Computed values

Crystal & Case & Theory & Remark & Result \\
\hline
amorphous InGaZnO4 (cooled at 3 K/ps) & Zn atom (bonded to 4 O at 1.87 to 2.04 Å), defect-free, quenched sample 5 & HSE06 on r2SCAN geometries & such values missed their lab check; a learned potential made the glass & zinc-67 quadrupolar coupling C_Q -22.6 MHz \\
aminated monoclinic HfO2(001), with 3.8 bridging NH2 and 3.8 bridging OH per nm² & C atom (bonded to 2 H, C and S) of intact adsorbed EtSH, coverage 0.95 per nm² & r2SCAN+rVV10 & the surface is metastable, as it has a lower form & bond distance R(C–H) 1.09 angstrom; carbon–carbon bond length 1.52 angstrom; bond distance R(C–S) 1.82 angstrom; height h above the top non-H atom of the adsorbate-free slab 2.4 angstrom \\